{"compound": "H-passivated Si(001)-(2×1) with −3.0% biaxial in-plane strain", "system": "reaction Si3H8(g) + H* → SiH3* + Si2H6(g) (exchange with a surface group; the molecule's Si atom gives one of its own H atoms to the leaving group, and takes the surface's) at a surface Si atom, periodic surface cell, 2.22 nm²", "method": "transition-state theory on ωB97M-V//r2SCAN+rVV10 with a CCSD(T) cluster correction", "remark": "not checked against measurements; a higher saddle may lie on the way; a lower path may exist", "log10 of the gas-surface reaction rate in s⁻¹ per free site at a reactant gas pressure of 1 Torr and 400 °C": -10.5, "log10 of the gas-surface reaction rate in s⁻¹ per free site at a reactant gas pressure of 1 Torr and 600 °C": -7.7, "log10 of the gas-surface reaction rate in s⁻¹ per free site at a reactant gas pressure of 1 Torr and 800 °C": -5.9, "log10 of the gas-surface reaction rate in s⁻¹ per free site at a reactant gas pressure of 1 Torr and 1000 °C": -4.6, "log10 of the surface reaction rate constant in s⁻¹, starting from the adsorbed state, at 400 °C": -2.3, "log10 of the surface reaction rate constant in s⁻¹, starting from the adsorbed state, at 600 °C": 1.3}
{"compound": "α-cristobalite SiO2(101) with 4.9 single silanols per nm²", "system": "reaction O-H* + SiH4 → O-SiH3* + H2 (first ligand exchange), 1.63 nm² cell", "method": "transition-state theory on r2SCAN+rVV10", "remark": "this method missed its lab check on barriers", "log10 of the gas-surface reaction rate in s⁻¹ per free site at a reactant gas pressure of 1 Torr and 100 °C": -15.6, "log10 of the gas-surface reaction rate in s⁻¹ per free site at a reactant gas pressure of 1 Torr and 200 °C": -11.8, "log10 of the gas-surface reaction rate in s⁻¹ per free site at a reactant gas pressure of 1 Torr and 300 °C": -9.4, "log10 of the gas-surface reaction rate in s⁻¹ per free site at a reactant gas pressure of 1 Torr and 400 °C": -7.6, "log10 of the surface reaction rate constant in s⁻¹, starting from the adsorbed state, at 100 °C": -9.1, "log10 of the surface reaction rate constant in s⁻¹, starting from the adsorbed state, at 200 °C": -4.9}